First-principles data

According to r2SCAN, orthorhombic CuNiPtSn [Pmmm, orthorhombic] has a plasma frequency of 6.03 eV, a rms Fermi velocity of 7.36 ×10⁵ m/s, a resistivity times mean free path of 10.4 ×10⁻¹⁶ Ω m², a lowest plasma frequency of 4.67 eV, a highest plasma frequency of 7.47 eV and a resistivity times mean free path along best axis of 6.71 ×10⁻¹⁶ Ω m².
At the r2SCAN level, hexagonal Fe$_3$MgP$_4$Ru$_3$ [P$\bar{6}$m2, hexagonal] shows a plasma frequency of 1.76 eV, a rms Fermi velocity of 1.63 ×10⁵ m/s, a resistivity times mean free path of 30.0 ×10⁻¹⁶ Ω m², a lowest plasma frequency of 1.49 eV, a highest plasma frequency of 2.20 eV and a resistivity times mean free path along best axis of 21.3 ×10⁻¹⁶ Ω m².
According to r2SCAN, rhombohedral PtRh$_8$Y$_3$ [R$\bar{3}$m, rhombohedral] has a plasma frequency of 3.84 eV, a rms Fermi velocity of 3.66 ×10⁵ m/s, a resistivity times mean free path of 12.9 ×10⁻¹⁶ Ω m², a lowest plasma frequency of 3.06 eV, a highest plasma frequency of 4.17 eV and a resistivity times mean free path along best axis of 11.3 ×10⁻¹⁶ Ω m².
According to r2SCAN, Mg5IrPd4 [P4/mmm] has a plasma frequency of 5.37 eV, a rms Fermi velocity of 7.94 ×10⁵ m/s, a resistivity times mean free path of 14.6 ×10⁻¹⁶ Ω m², a lowest plasma frequency of 5.01 eV, a highest plasma frequency of 5.55 eV and a resistivity times mean free path along best axis of 13.0 ×10⁻¹⁶ Ω m².
According to r2SCAN, hexagonal Al$_3$CuNi$_2$Sc$_3$ [P$\bar{6}$2m, hexagonal] has a plasma frequency of 4.17 eV, a rms Fermi velocity of 4.33 ×10⁵ m/s, a resistivity times mean free path of 13.6 ×10⁻¹⁶ Ω m², a lowest plasma frequency of 3.21 eV, a highest plasma frequency of 5.61 eV and a resistivity times mean free path along best axis of 8.44 ×10⁻¹⁶ Ω m².
At the r2SCAN level, orthorhombic Co$_5$Pt$_6$W [Cmmm, orthorhombic] shows a plasma frequency of 3.70 eV, a rms Fermi velocity of 3.75 ×10⁵ m/s, a resistivity times mean free path of 15.4 ×10⁻¹⁶ Ω m², a lowest plasma frequency of 3.54 eV, a highest plasma frequency of 3.81 eV and a resistivity times mean free path along best axis of 14.7 ×10⁻¹⁶ Ω m².
At the r2SCAN level, SrCaY2In4 [R-3m] shows a plasma frequency of 4.64 eV, a rms Fermi velocity of 6.96 ×10⁵ m/s, a resistivity times mean free path of 16.6 ×10⁻¹⁶ Ω m², a lowest plasma frequency of 4.62 eV, a highest plasma frequency of 4.64 eV and a resistivity times mean free path along best axis of 16.6 ×10⁻¹⁶ Ω m².
According to r2SCAN+rVV10, rhombohedral InTe$_2$Zr [R3m, rhombohedral] has a plasma frequency of 3.10 eV, a rms Fermi velocity of 4.23 ×10⁵ m/s, a resistivity times mean free path of 23.7 ×10⁻¹⁶ Ω m², a lowest plasma frequency of 2.19 eV, a highest plasma frequency of 3.46 eV and a resistivity times mean free path along best axis of 19.4 ×10⁻¹⁶ Ω m².
At the r2SCAN level, YFe4Si2 [Pnnm] shows a plasma frequency of 3.14 eV, a rms Fermi velocity of 3.65 ×10⁵ m/s, a resistivity times mean free path of 20.1 ×10⁻¹⁶ Ω m², a lowest plasma frequency of 2.77 eV, a highest plasma frequency of 3.42 eV and a resistivity times mean free path along best axis of 18.4 ×10⁻¹⁶ Ω m².
According to r2SCAN, cubic CNdRh$_3$ [Pm$\bar{3}$m, cubic] has a plasma frequency of 2.64 eV, a rms Fermi velocity of 5.47 ×10⁵ m/s and a resistivity times mean free path of 45.0 ×10⁻¹⁶ Ω m².
According to r2SCAN, ZrMn$_{2}$CP [Cmcm] has a plasma frequency of 2.19 eV, a rms Fermi velocity of 2.11 ×10⁵ m/s, a resistivity times mean free path of 24.4 ×10⁻¹⁶ Ω m², a lowest plasma frequency of 1.60 eV, a highest plasma frequency of 2.67 eV and a resistivity times mean free path along best axis of 16.8 ×10⁻¹⁶ Ω m².
At the r2SCAN level, cubic AlPtTi$_2$ [F$\bar{4}$3m, cubic] shows a plasma frequency of 1.08 eV, a rms Fermi velocity of 2.27 ×10⁵ m/s, a resistivity times mean free path of 98.2 ×10⁻¹⁶ Ω m² and a spin polarisation of current of 100 %.
At the r2SCAN level, LaPdPtSb2 [P4/nmm] shows a plasma frequency of 3.70 eV, a rms Fermi velocity of 6.67 ×10⁵ m/s, a resistivity times mean free path of 24.9 ×10⁻¹⁶ Ω m², a lowest plasma frequency of 2.35 eV, a highest plasma frequency of 4.22 eV and a resistivity times mean free path along best axis of 19.2 ×10⁻¹⁶ Ω m².
At the r2SCAN level, orthorhombic Al$_5$Co$_6$Zn [Cmmm, orthorhombic] shows a plasma frequency of 3.70 eV, a rms Fermi velocity of 5.65 ×10⁵ m/s, a resistivity times mean free path of 23.4 ×10⁻¹⁶ Ω m², a lowest plasma frequency of 3.64 eV, a highest plasma frequency of 3.78 eV and a resistivity times mean free path along best axis of 21.7 ×10⁻¹⁶ Ω m².
At the r2SCAN level, orthorhombic BaGa$_2$In [Pnma, orthorhombic] shows a plasma frequency of 3.00 eV, a rms Fermi velocity of 5.13 ×10⁵ m/s, a resistivity times mean free path of 29.2 ×10⁻¹⁶ Ω m², a lowest plasma frequency of 2.25 eV, a highest plasma frequency of 4.06 eV and a resistivity times mean free path along best axis of 16.3 ×10⁻¹⁶ Ω m².
According to r2SCAN, tetragonal Ba$_2$IrRh$_3$Sb$_4$ [P$\bar{4}$m2, tetragonal] has a plasma frequency of 3.66 eV, a rms Fermi velocity of 4.90 ×10⁵ m/s, a resistivity times mean free path of 19.1 ×10⁻¹⁶ Ω m², a lowest plasma frequency of 2.22 eV, a highest plasma frequency of 4.20 eV and a resistivity times mean free path along best axis of 14.1 ×10⁻¹⁶ Ω m².
According to r2SCAN, orthorhombic AgPd$_3$Sr$_4$ [Pmm2, orthorhombic] has a plasma frequency of 3.56 eV, a rms Fermi velocity of 6.33 ×10⁵ m/s, a resistivity times mean free path of 25.7 ×10⁻¹⁶ Ω m², a lowest plasma frequency of 3.18 eV, a highest plasma frequency of 4.11 eV and a resistivity times mean free path along best axis of 21.4 ×10⁻¹⁶ Ω m².
According to r2SCAN, monoclinic AuPd$_6$Zn [C2/m, monoclinic] has a plasma frequency of 4.38 eV, a rms Fermi velocity of 3.36 ×10⁵ m/s, a resistivity times mean free path of 11.9 ×10⁻¹⁶ Ω m², a lowest plasma frequency of 3.72 eV, a highest plasma frequency of 4.76 eV and a resistivity times mean free path along best axis of 9.87 ×10⁻¹⁶ Ω m².
According to r2SCAN, tetragonal Al$_4$Ga$_3$La$_2$Pd [P$\bar{4}$m2, tetragonal] has a plasma frequency of 2.74 eV, a rms Fermi velocity of 4.15 ×10⁵ m/s, a resistivity times mean free path of 30.0 ×10⁻¹⁶ Ω m², a lowest plasma frequency of 1.90 eV, a highest plasma frequency of 3.08 eV and a resistivity times mean free path along best axis of 24.6 ×10⁻¹⁶ Ω m².
At the r2SCAN level, hexagonal Ga$_3$Mg$_2$Ru [P6$_3$/mmc, hexagonal] shows a plasma frequency of 4.22 eV, a rms Fermi velocity of 4.87 ×10⁵ m/s, a resistivity times mean free path of 14.9 ×10⁻¹⁶ Ω m², a lowest plasma frequency of 3.63 eV, a highest plasma frequency of 5.22 eV and a resistivity times mean free path along best axis of 10.3 ×10⁻¹⁶ Ω m².
According to r2SCAN, hexagonal InSiSr [P6$_3$/mmc, hexagonal] has a plasma frequency of 2.45 eV, a rms Fermi velocity of 4.57 ×10⁵ m/s, a resistivity times mean free path of 38.4 ×10⁻¹⁶ Ω m², a lowest plasma frequency of 1.99 eV, a highest plasma frequency of 3.18 eV and a resistivity times mean free path along best axis of 26.0 ×10⁻¹⁶ Ω m².
According to r2SCAN, orthorhombic Ag$_2$Ca$_8$Pd$_3$ [Cmmm, orthorhombic] has a plasma frequency of 3.08 eV, a rms Fermi velocity of 4.90 ×10⁵ m/s, a resistivity times mean free path of 26.5 ×10⁻¹⁶ Ω m², a lowest plasma frequency of 3.02 eV, a highest plasma frequency of 3.17 eV and a resistivity times mean free path along best axis of 25.4 ×10⁻¹⁶ Ω m².
According to r2SCAN, tetragonal MgRh$_4$Y$_5$ [P4/mmm, tetragonal] has a plasma frequency of 3.82 eV, a rms Fermi velocity of 4.67 ×10⁵ m/s, a resistivity times mean free path of 17.5 ×10⁻¹⁶ Ω m², a lowest plasma frequency of 3.24 eV, a highest plasma frequency of 4.08 eV and a resistivity times mean free path along best axis of 15.8 ×10⁻¹⁶ Ω m².
According to r2SCAN, cubic GaIrPdSc [F$\bar{4}$3m, cubic] has a plasma frequency of 5.50 eV, a rms Fermi velocity of 5.96 ×10⁵ m/s and a resistivity times mean free path of 9.87 ×10⁻¹⁶ Ω m².